formula  case  method  remark  initial-state energy relative to an isolated neutral dangling bond, gas-phase H$_{2}$ and a hole at the valence-band maximum of Si$_{0.75}$Ge$_{0.25}$ [eV]  energy of the transition state measured from the separated neutral dangling bond, H$_{2}$ gas molecule and hole at the top of the Si$_{0.75}$Ge$_{0.25}$ valence band [eV]  energy of the final state with respect to the bare neutral dangling bond, a free H$_{2}$ molecule and a hole at the Si$_{0.75}$Ge$_{0.25}$ valence band maximum [eV]
SiO2 on Si0.75Ge0.25(110) strained to Si  Si dangling bond (backed by three Si, a centre of the Pb family) near the interface, 0.7 Å into the Si0.75Ge0.25 from interface 2, total charge +1, reaction: Si-H + H on an anion → bare Si + H2  HSE06  one path at one site in one model; the H2 is bound to the site; an end point may not be fully relaxed; this method missed its lab check  -0.37  0.15  0.04